Relaxed structures from a DFT study of a free-standing (010) film of 6 cation layers cut from polar orthorhombic (Pca21) ZrO2; polar axis c, bare

They can include metastable forms, forms that only their symmetry keeps from distorting, and reference structures, such as a clean host or a free molecule. Many lattices were held, and may come from another functional. Learned potentials proposed many of the starting structures, and made any amorphous part.

A film (24 O and 12 Zr atoms), relaxed in r2SCAN+rVV10:
36
Lattice="5.0847 0 0 0 5.2732 0 0 0 29.3" pbc="T T F"
O 3.074 1.025 7.023
O 0.503 3.631 7.091
Zr 1.865 5.003 7.899
Zr 4.364 2.359 7.966
O 0.4 0.841 8.799
O 2.927 3.517 8.775
O 2.758 0.592 9.7
O 0.144 3.212 9.85
Zr 1.271 1.646 10.614
Zr 3.792 4.371 10.728
O 2.553 2.963 11.449
O 4.924 0.669 11.718
O 2.369 0.442 12.252
O 4.81 3.461 12.522
Zr 3.503 1.938 13.157
Zr 0.938 4.794 13.468
O 2.24 3.263 14.042
O 4.976 1.115 14.416
O 2.441 0.804 14.869
O 0.068 3.931 15.244
Zr 1.36 2.363 15.792
Zr 3.9 5.263 16.148
O 2.621 3.687 16.686
O 4.977 1.554 17.066
O 2.426 1.233 17.534
O 4.762 4.381 17.927
Zr 3.484 2.821 18.47
Zr 0.955 0.422 18.789
O 2.217 4.131 19.359
O 4.928 1.923 19.668
O 2.42 1.706 20.291
O 0.047 4.748 20.589
Zr 1.324 3.301 21.2
Zr 3.895 0.786 21.394
O 2.619 4.543 22.076
O 0.041 2.076 22.277
